First-principles data

Ge3La3Sc (P-6m2) was studied in r²SCAN, where its DOS within ~0.4 eV of EF equals 0.415 states/eV per atom.

Within WC, an yttrium dopant on a calcium site (next to 1 Ca, 12 Mg and 3 Sr) in ordered Sr0.25Ca0.75Mg2 (P3m1) (substituted fraction x = 1/9) (remark: doubtful: it includes the strain energy of another functional's geometry) is found to have a substitution energy E_sub of 0.26 eV.

A neutral sulfur vacancy (site 4 of 5) in S5SeZn6 (P1) (simulation box of 24 atoms) was studied in PBE, where its average displacement of first-nearest-neighbor atoms away from the defect site equals -0.161 Å and its maximum atomic displacement in the host lattice equals 0.752 Å.

AlN(10-10) surface (slab thickness = 10.8 Å) was studied in PBEsol, where its E_vac − E_CBM equals 3.07 eV. Experimentally, AlN (P63mc) has an electron affinity of 1.9 eV.

ordered Cd0.5Zn0.5Te(11-20) surface (P3m1) (slab thickness = 6.6 Å) was studied in PBEsol, where its calculated E_gap equals 1.92 eV.

A neutral tantalum vacancy (site 2 of 2) in ordered Ta0.8Nb0.2N (P-6m2) (simulation box of 40 atoms) was studied in PBEsol, where its DOS within ~0.4 eV of EF equals 0.213 states/eV per atom.

A tin dopant on a nitrogen site in β-GaN (substituted fraction x = 1/27) was studied in PBEsol (remark: doubtful: it includes the strain energy of another functional's geometry), where its substitution energy E_sub equals 7.39 eV.

Within SevenNet-l3i5 (machine-learned potential), B1 CaSe(001) surface (slab thickness = 14.9 Å) is found to have a specific surface energy of 0.35 J/m2.